optB88-vdW run on In (P63/mmc), (10-10) surface, 5.7 Å film finished: electronic density of states near the Fermi level (within about 0.2 eV) = 0.488 states/eV per atom